Computed values

Q: What does ωB97M-V/SMD//B3LYP-D4 give for the aqueous cleavage of the B-O bond of [B(OH)F2-OSiH3]⁻ (a cluster model of borosilicate glass) by H3PO4 (3 further explicit waters, etchant at 1 mol/L, an alternative to the lowest path found, direct path with no adduct) (remark: this method missed its lab check)?
A: The effective activation Gibbs energy at 25 °C (maximum rise above the lowest preceding minimum, reactants included) is 81.4 kJ mol⁻¹.

Q: What does ωB97M-V/SMD//B3LYP-D4 give for the aqueous cleavage of the Si-Si bond of Si(SiH3)(CH3)(OH)-SiH3 (a cluster model of silicon with carbon) by OH⁻ (3 further explicit waters, etchant at 1 mol/L, associative path) (remark: this method missed its lab check; B3LYP-D4 and ωB97M-V disagree, so the saddle may be misplaced)?
A: The effective activation Gibbs energy at 25 °C (maximum rise above the lowest preceding minimum, reactants included) is 52.8 kJ mol⁻¹, the log10 of the per-bond transition state theory rate in s⁻¹ at 25 °C in 1 M etchant is 3.5 and the log10 of the dilute-limit bimolecular TST rate constant per bond in M⁻¹ s⁻¹ at 25 °C is 5.0.

Task: estimate the r2SCAN-D4/SMD//B3LYP-D4 result for Ge–Si bond oxidation in Ge(SiH₃)₂F-SiH₃ (SiGe cluster model) by aqueous H₂O₂ (3 further explicit waters, etchant at 1 mol/L, an alternative to the lowest path found, multistep oxidation) (remark: this method missed its lab check; ωB97M-V's barriers for Ge and SiGe are far above those from measured etch rates).
Answer: effective activation Gibbs energy at 25 °C (maximum rise above the lowest preceding minimum, reactants included) 75.9 kJ mol⁻¹

Task: estimate the ωB97M-V/SMD//B3LYP-D4 result for the aqueous cleavage of the Si-O bond of Si(OH)-O at a corner of the prism Si6O9, on the edge between its two triangles, whose other corners bear H (a cluster model of SiO2) by HF (3 further explicit waters, etchant at 1 mol/L, an alternative to the lowest path found, associative path) (remark: this method missed its lab check).
Answer: effective activation Gibbs energy at 25 °C (maximum rise above the lowest preceding minimum, reactants included) 60.5 kJ mol⁻¹

Q: What does ωB97M-V/C-PCM//B3LYP-D4 give for Si-Ge bond breaking by F⁻(aq) in SiGe modeled as a SiH(GeH₃)(SiH₃)-GeH₃ cluster (3 further explicit waters, etchant at 1 mol/L, an alternative to the lowest path found, associative path) (remark: this method missed its lab check; rough, as a constrained structure stands in for a saddle; ωB97M-V's barriers for Ge and SiGe are far above those from measured etch rates)?
A: The effective activation Gibbs energy at 25 °C (maximum rise above the lowest preceding minimum, reactants included) is 83.4 kJ mol⁻¹.

Task: estimate the PBE0-D3(BJ)/SMD//B3LYP-D4 result for the aqueous cleavage of the Si-O bond of Si(OH)3-OSiH3 (a cluster model of SiO2) by HF with H3O⁺ (3 further explicit waters, etchant at 1 mol/L, its parts already together, an alternative to the lowest path found, associative path) (remark: this method missed its lab check).
Answer: effective activation Gibbs energy at 25 °C (maximum rise above the lowest preceding minimum, reactants included) 67.8 kJ mol⁻¹

Task: estimate the r2SCAN-D4/SMD//B3LYP-D4 result for the aqueous cleavage of the Si-C bond of Si(CH3)2(OH)-CH3 (a cluster model of a low-k organosilicate) by HF (3 further explicit waters, etchant at 1 mol/L, an alternative to the lowest path found, direct path with no adduct) (remark: this method missed its lab check).
Answer: effective activation Gibbs energy at 25 °C (maximum rise above the lowest preceding minimum, reactants included) 167.9 kJ mol⁻¹

Task: estimate the ωB97M-V/SMD//B3LYP-D4 result for Ge-O bond breaking by H₃PO₄(aq) in GeO₂ modeled as a GeCl₃-OGeH₃ cluster (3 further explicit waters, etchant at 1 mol/L, associative path) (remark: this method missed its lab check).
Answer: effective activation Gibbs energy at 25 °C (maximum rise above the lowest preceding minimum, reactants included) 57.8 kJ mol⁻¹, log10 of the per-bond transition state theory rate in s⁻¹ at 25 °C in 1 M etchant 2.7 and log10 of the dilute-limit bimolecular TST rate constant per bond in M⁻¹ s⁻¹ at 25 °C 2.7

Task: estimate the ωB97M-V/SMD//B3LYP-D4 result for the aqueous oxidation of the Ge-Si bond of Ge(SiH3)(OH)2-SiH3 (a cluster model of SiGe) by HO2⁻ (3 further explicit waters, etchant at 1 mol/L, a second alternative to the lowest path found, multistep oxidation) (remark: this method missed its lab check; rough, as a constrained structure stands in for a saddle; ωB97M-V's barriers for Ge and SiGe are far above those from measured etch rates).
Answer: effective activation Gibbs energy at 25 °C (maximum rise above the lowest preceding minimum, reactants included) 25.9 kJ mol⁻¹

Q: What does DLPNO-CCSD(T)/CBS//B3LYP-D4 plus ωB97M-V/SMD solvation give for Si–C bond cleavage in the SiC or SiCO cluster model Si(OH)₂F-CH₂SiH₃ by OH⁻ in aqueous solution (3 further explicit waters, etchant at 1 mol/L, associative path) (remark: this method missed its lab check)?
A: The effective activation Gibbs energy at 25 °C (maximum rise above the lowest preceding minimum, reactants included) is 116.3 kJ mol⁻¹ and the log10 of the per-bond transition state theory rate in s⁻¹ at 25 °C in 1 M etchant is -7.6.

Task: estimate the ωB97M-V/C-PCM//B3LYP-D4 result for the aqueous Ga(OH)₂(H₂O)-AsH₂ + OH⁻ reaction (Ga–As cleavage, GaAs cluster model) (1 further explicit water, etchant at 1 mol/L, hydrolysis) (remark: this method missed its lab check; the metal has fewer neighbors than in many solids, so may react far more easily than its film; the metal may hold too few waters; with so few waters the separated reactants lie too high, so the etchant seems too reactive; ωB97M-V's barriers on metals are below measured ones).
Answer: effective activation Gibbs energy at 25 °C (maximum rise above the lowest preceding minimum, reactants included) 86.5 kJ mol⁻¹ and log10 of the per-bond transition state theory rate in s⁻¹ at 25 °C in 1 M etchant -2.4

Q: What does ωB97M-V/SMD//B3LYP-D4 give for Ge-Si bond breaking by HF(aq) in SiGe modeled as a GeH(GeH₃)₂-SiH₃ cluster (3 further explicit waters, etchant at 1 mol/L, direct path with no adduct) (remark: this method missed its lab check; ωB97M-V's barriers for Ge and SiGe are far above those from measured etch rates)?
A: The effective activation Gibbs energy at 25 °C (maximum rise above the lowest preceding minimum, reactants included) is 198.5 kJ mol⁻¹, the log10 of the per-bond transition state theory rate in s⁻¹ at 25 °C in 1 M etchant is -22.0 and the log10 of the dilute-limit bimolecular TST rate constant per bond in M⁻¹ s⁻¹ at 25 °C is -22.0.

Q: What does LC-ωPBE-D3(BJ)/SMD//B3LYP-D4 give for the aqueous PO(OH)₂-OPO(OH)₂ + H2O reaction (P–O cleavage, cluster model of phosphosilicate glass) (3 further explicit waters, in pure water, direct path with no adduct) (remark: this method missed its lab check)?
A: The effective activation Gibbs energy at 25 °C (maximum rise above the lowest preceding minimum, reactants included) is 101.9 kJ mol⁻¹ and the base-10 logarithm of the per-bond Eyring rate (s⁻¹) in neat water at 25 °C is -5.1.

Q: What does r2SCAN-D4/SMD//B3LYP-D4 give for Si-Ge bond breaking by H2O in the water-solvated SiH₂F-GeH₃ cluster model of SiGe (3 further explicit waters, in pure water, associative path) (remark: this method missed its lab check; ωB97M-V's barriers for Ge and SiGe are far above those from measured etch rates)?
A: The effective activation Gibbs energy at 25 °C (maximum rise above the lowest preceding minimum, reactants included) is 65.4 kJ mol⁻¹ and the base-10 logarithm of the per-bond Eyring rate (s⁻¹) in neat water at 25 °C is 1.3.

Task: estimate the DLPNO-CCSD(T)/CBS//B3LYP-D4 plus ωB97M-V/SMD solvation result for the aqueous cleavage of the Si-C bond of SiF3-CH3 (a cluster model of a low-k organosilicate) by F⁻ (no further explicit waters, etchant at 1 mol/L, associative path) (remark: this method missed its lab check; rough, as its top isn't a saddle; B3LYP-D4 and ωB97M-V disagree, so the saddle may be misplaced; with so few waters the separated reactants lie too high, so the etchant seems too reactive).
Answer: effective activation Gibbs energy at 25 °C (maximum rise above the lowest preceding minimum, reactants included) 234.6 kJ mol⁻¹ and log10 of the per-bond transition state theory rate in s⁻¹ at 25 °C in 1 M etchant -28.3

Q: What does r2SCAN-D4/SMD//B3LYP-D4 give for the aqueous cleavage of the Si-N bond of Si(NH2)3-N(SiH3)2 (a cluster model of silicon nitride) by HF2⁻ with NH4⁺ (3 further explicit waters, etchant at 1 mol/L, its parts already together, an alternative to the lowest path found, associative path) (remark: this method missed its lab check; ωB97M-V's Si-N barriers are far below those from measured etch rates)?
A: The effective activation Gibbs energy at 25 °C (maximum rise above the lowest preceding minimum, reactants included) is 106.2 kJ mol⁻¹.